Computed values

When a V(Se) (q = 0) center in 2H-WSe₂ in P6₃/mmc (24-atom cell, Se-rich) is calculated with PBE+D3(BJ), the formation energy is 3.2 eV.
When a C(N) (q = 0) center (site 2 of 2) in rhombohedral Zr₅C₂N₃ in R3̄m (40-atom cell, from the pure elements) is calculated with PBE, the formation energy is 1.4 eV.
We ran PBE on a Nb(Ta) (q = 0) center in hexagonal ordered Ta₀.₄Nb₀.₆N in P6̄m2 (40-atom cell, from the pure elements) and found that its formation energy is 0.0 eV.
When a Ge(Si) (q = 0) center (6-fold site) in rhombohedral GeSi₂N₄ in R3m (28-atom cell, from the pure elements) is calculated with PET-OMat-S (machine-learned potential), the formation energy is 2.8 eV.
We ran PET-OMat-S (machine-learned potential) on a neutral Mo-on-Ta antisite (site 1 of 2) in Ta2WMoP4 in Cm (24-atom cell, from the pure elements) and found that its formation energy is 0.5 eV.
We ran PET-OMAD-S (machine-learned potential) on a V(Mg) (q = 0) center (site 2 of 6) in trigonal MgAg in P3m1 (48-atom cell, Mg-rich) and found that its formation energy is 0.9 eV.
We ran PBEsol on a neutral Mn vacancy in MnO2 in P42nm (36-atom cell, O-rich) (remark: doubtful) and found that its formation energy is 2.1 eV.
We ran MACE-MPA-0 (machine-learned potential) on a neutral Ge vacancy (site 6 of 9) in Ge3Si in Cm (36-atom cell, Ge-rich) and found that its formation energy is 2.2 eV.
When a V(Si) (q = 0) center in fluorite-type CoSi₂ in Fm3̄m (24-atom cell, Co-rich) is calculated with PBE, the formation energy is 1.7 eV.
We ran r2SCAN on a V(Si) (q = 0) center in trigonal HfTi₂Si₃C₆ in P31m (36-atom cell, from the pure elements) and found that its formation energy is 7.2 eV.
We ran PET-OMat-S (machine-learned potential) on a Ge(S) (q = 0) center in trigonal Ge₃SSeTe in P3m1 (24-atom cell, from the pure elements) and found that its formation energy is 1.4 eV.
When a Be(Ge) (q = 0) center (4-fold site) in tetragonal CaBe₂Ge₂ in P4/nmm (30-atom cell, from the pure elements) is calculated with optB88-vdW (remark: doubtful: it includes the strain energy of another functional's geometry), the formation energy is 0.5 eV.
When a Ge(C) (q = 0) center (next to 1 Si) in trigonal Sn₂Si₃C₄Ge in P3m1 (40-atom cell, from the pure elements) is calculated with r2SCAN, the formation energy is 3.2 eV.
We ran PBE+D3(BJ) on a V(Se) (q = 0) center in hexagonal NbMoS₂Se₂ in P6̄m2 (24-atom cell, from the pure elements) and found that its formation energy is 3.1 eV.
We ran SevenNet-l3i5 (machine-learned potential) on a V(Pt) (q = 0) center (next to 8 Al, 5 Pt and 1 Ru) in tetragonal Ru₂Pt₂NiAl₅ in P4mm (40-atom cell, from the pure elements) and found that its formation energy is 1.4 eV.
When a neutral C vacancy (site 1 of 3) in SnSi4C3Ge2 in Cm (30-atom cell, from the pure elements) is calculated with PBE, the formation energy is 1.5 eV.
When a S(Se) (q = 0) center (site 3 of 3) in trigonal ordered TaSe₁.₅S₀.₅ in P3m1 (24-atom cell, from the pure elements) is calculated with PBE+D3(BJ), the formation energy is -0.5 eV.
We ran PBEsol on a Cᵢ (q = 0) center in trigonal HfZrTiN₃ in P3m1 (24-atom cell, from the pure elements) and found that its formation energy is 4.1 eV.
We ran PBE on an Al(Cd) (q = 0) center in hexagonal Ti₄CdAlC₂ in P6̄m2 (32-atom cell, from the pure elements) (remark: doubtful: it includes the strain energy of another functional's geometry) and found that its formation energy is -0.5 eV.
We ran MACE-MPA-0+D3(BJ) (machine-learned potential) on a V(Se) (q = 0) center (5-fold site) in monoclinic K₂Se₃ in Cc (30-atom cell, K-rich) and found that its formation energy is -0.6 eV.
We ran PBEsol on a V(Nb) (q = 0) center in C15 NbCr₂ in Fd3̄m (24-atom cell, Cr-rich) and found that its formation energy is 4.2 eV.
We ran MACE-MPA-0+D3(BJ) (machine-learned potential) on an As(Nb) (q = 0) center (next to 2 As and 4 P) in monoclinic TaNbAsP in Cm (36-atom cell, from the pure elements) and found that its formation energy is 3.3 eV.
When a V(Mo) (q = 0) center (site 1 of 2) in trigonal TiMoN₂ in P3m1 (32-atom cell, from the pure elements) is calculated with PBEsol, the formation energy is 2.5 eV.
We ran LDA on a V(S) (q = 0) center in trigonal Pb₆SSe₃Te₂ in P3m1 (48-atom cell, from the pure elements) (remark: doubtful) and found that its formation energy is 2.2 eV.